a-HfO2 slab with 6.7 surface OH per nm², reaction C8H11O3Si* + H* → C8H12O3Si at a full inhibitor layer of trimethoxy(phenyl)silane (bound by SiPh(OMe)3 + H* → SiC8H11O2* + CH4O; 2.5 per nm²), simulation cell cross-section 1.19 nm²
functional: optB88-vdW//r2SCAN+rVV10
remark: r2SCAN+rVV10 missed its lab check on layers' densities and losses; an unconfirmed saddle; one patch of a glass that a learned potential made
activation energy (E_act): 1.14 eV

clean Pt(111), reaction MoCl5 → MoCl4* + Cl* at a full inhibitor layer of butanal (bound by butanal → C4H7O* + ½ H2; 5.4 per nm²), simulation cell cross-section 1.67 nm²
functional: r2SCAN+rVV10
remark: not checked against measurements; the adsorbed precursor is ionized, so this holds only at about one per cell; the inhibitors move aside, over an unknown barrier; the reference layer relaxed to a lower form
ETS − EIS, with the adsorbed state as initial state (IS): 1.35 eV

bare NiAl(110) surface, reaction HfCp(NMe2)3 → Hf(NMe2)3* + C5H5* (HfCp(NMe2)3 = (cyclopentadienyl)tris(dimethylamido)hafnium), simulation cell cross-section 0.92 nm²
functional: optB88-vdW//r2SCAN+rVV10
remark: r2SCAN+rVV10 missed its lab check on barriers; a lower path may exist; crowded by its periodic images
ETS − EIS, with the adsorbed state as initial state (IS): 2.01 eV
energy of the transition state with respect to the separated reactants: 0.55 eV

amorphous Si3N4 bearing 4.3 fluorine atoms and 4.3 NH groups per square nanometer, reaction N-H* + RuCp2 → N-Ru(C5H5)* + CpH (RuCp2 = bis(cyclopentadienyl)ruthenium), simulation cell cross-section 1.16 nm²
functional: rev-vdW-DF2//r2SCAN+rVV10
remark: r2SCAN+rVV10 missed its lab check on barriers; a higher saddle may lie on the way; its edge-sharing tetrahedra may be unusually reactive; one patch of a glass that a learned potential made; the slab has a lower form
ETS − EIS, with the adsorbed state as initial state (IS): 2.42 eV
energy of the transition state with respect to the separated reactants: 1.83 eV